First-principles data

intermetallic Li$_{2}$SrIr in R$\bar{3}$m, rhombohedral / r²SCAN / magnetization M: 0.00 μB per atom
Ni$_{4}$GeSi in P$\bar{6}$2m, hexagonal / r²SCAN / magnetization M: 0.00 μB per atom
europium copper phosphide EuCuP in P6$_{3}$/mmc, hexagonal / r²SCAN / magnetization M: 2.34 μB per atom
BaThPt2 in Pmmn / r2SCAN+rVV10 / magnetization M: 0.00 μB per atom